Calculated properties

Within r²SCAN, the oxygen–tin complex (O_As–Sn_Ga) in zinc blende gallium(III) arsenide [F-43m] (charge 0, C3v symmetry, local vibrational mode: the only one, 2-fold degenerate) is found to have a harmonic vibrational frequency of 408 cm⁻¹, a harmonic frequency calculated in the 64-atom host supercell with one k-point of 410 cm⁻¹ and a harmonic wavenumber after ¹⁶O → ¹⁸O isotopic substitution of the defect's oxygen of 387 cm⁻¹.
The reaction PH3(g) → PH2* + H* (dissociative adsorption; PH2 goes to the Al atom and H to the N atom) at two bonded surface atoms (bare Al and bare N) on pristine AlN(11-20) (cell area 1.07 nm²) was studied in rev-vdW-DF2//r²SCAN+rVV10 (remark: not checked against measurements), where its initial-state adsorption energy ΔE_ads (negative if energetically favourable) equals -0.97 eV and its energy of reaction from isolated reactants to product equals -1.24 eV.
Within r²SCAN, an O atom (bonded to 3 In; to 3 In and 1 Zn without the defect; 3.72 Å from the defect) at an O vacancy (charge +2; the missing O was bonded to 3 In; nearest metals In at 2.3 Å, In at 2.3 Å, In at 2.4 Å, Zn at 3.1 Å and In at 3.6 Å) in amorphous ternary oxide containing indium and zinc in a mole ratio of 2 to 1 (remark: not checked against measurements; a learned potential made the glass; without the cell's charged background, about 0.2 eV higher per unit of positive charge; with the core hole its sign may differ) is found to have an O 1s binding energy shift without final-state effects, relative to the O average in the defect-free film of 0.10 eV and an initial-state ΔBE(O 1s) vs. the same atom without the defect of -0.03 eV.
A surface Si atom (bonded to 2 Si, and to 2 O of the adsorbate; 0.9 Å above the adsorbate-free surface's top heavy atom) beside intact adsorbed RuO4 on Si(110), with one H on each top Si atom (coverage 0.80 per nm²) was studied in r²SCAN+rVV10 (remark: at best metastable, as a reacted form is lower; a bond of the surface opens), where its Si-Si bond distance equals 2.37 Å and its d(Si–O_ads) equals 1.70 Å.
Within LDA, a bilayer of BiTeBr (Te-Bi-Br from the bottom) in AbC AbC stacking (sites labeled bottom to top, uppercase for anions and lowercase for cations) (remark: not checked against measurements) is found to have a VBM energy with the top-side vacuum level set to zero of -6.556 eV and an E_CBM − E_vac (top side) of -5.549 eV.
Iridium on the tantalum site (Ir_Ta) in Aurivillius-phase SBT [Cmc21] was studied in r²SCAN with HSE06 band edges (remark: spin-orbit coupling matters here, and is left out; less sure for a partly filled d or f shell; a charge may not be stable; the host's gap is unsure), where its transition level ε(+2/+1) measured from the VBM equals 0.82 eV and its transition level ε(+2/+1) measured down from the CBM equals 2.94 eV.
Ni incorporated on the Dy sublattice in bixbyite Dy2O3 (on the 8a site with 6 O neighbours at a mean 2.28 Å) was studied in DD-RSH-CAM (remark: this method missed its lab check on levels), where its emission linewidth at 300 K for electron capture by the 0 charge state equals 0.73 eV.
Interstitial C in beta-Ga2O3 [C2/m] was studied in r²SCAN, where its Bader charge of the C atom in charge state -1 equals -0.28 e and its Bader charge of the C atom in charge state -2 equals -0.60 e.
Within B3LYP-D4/C-PCM, the second transition state in the aqueous oxidation of the Si-H bond of Si(OH)3-H by H2O2 with NH3 (3 further explicit waters, etchant at 1 mol/L, its parts already together, multistep oxidation; at this point: H-O forms, Si-H breaks, O-O breaks and H transfer) is found to have a length of the Si–H bond to the leaving group of 1.608 Å and an imaginary frequency magnitude of 642 cm⁻¹.
The tungsten–vacancy complex (W_Hf–V_O) in hafnium zirconate (HfZrO4) [Pc] (polar orthorhombic phase, Hf and Zr in alternate (001) planes, charge +1, spin 1/2, on the O site with 2 Hf and 2 Zr at a mean 2.19 Å, about C1 symmetry, nucleus: W with 6 O at 1.94 to 2.16 Å, part of the defect and with the most spin) was studied in HSE (remark: transition-metal guests' couplings missed their lab check; much of the isotropic part may be the PAW potential's error; the PAW potential made test molecules' isotropic parts too large; the orbital term is left out, and may be large; the isotropic part lacks core polarization; in a test radical the isotropic part was over 25% off the all-electron value), where its ¹⁸³W hyperfine tensor principal value of smallest magnitude equals -119 MHz, its principal ¹⁸³W hyperfine coupling constant (second largest in magnitude) equals -122 MHz and its A(¹⁸³W) principal value (largest in magnitude) equals -217 MHz.
An yttrium substitutional (Y_C) in cubic diamond (carbon) (charge +2, spin 3/2, about C3v symmetry, nucleus: C with 4 C at 1.52 to 1.55 Å, 2.17 Å from the atom with the most spin, mean of 6 alike) was studied in HSE (remark: the ground state is unsure), where its A(¹³C) principal value (smallest in magnitude) equals 9.82 MHz, its principal ¹³C hyperfine coupling constant of intermediate magnitude equals 10.0 MHz, its A(¹³C) principal value (largest in magnitude) equals 15.9 MHz and its core-polarization contribution to the ¹³C isotropic hyperfine coupling constant equals -1.65 MHz.
A Si atom (bonded to 1 H at 1.63 Å, 3 Ge at 2.36 to 2.53 Å and 1 Si at 2.37 Å; bonded to the added H; 6.2 Å into the Si0.5Ge0.5 from the Si0.5Ge0.5/SiO2 interface at the channel's upper face) at interstitial H (charge -1; 7.2 Å into the Si0.5Ge0.5 from the Si0.5Ge0.5/SiO2 interface at the channel's upper face) in a stack of HfO2/SiO2 on strained Si0.5Ge0.5(001) with the in-plane lattice constant of Si was studied in HSE06 ΔSCF (remark: atoms' shifts narrowly missed their lab check; one small model of the interface; the alloy is an ordered stand-in; the frozen core made Si's shifts 12% too large in test molecules), where its Si 2p core-level shift (CLS) referenced to the same atom in the defect-free cell equals -0.40 eV.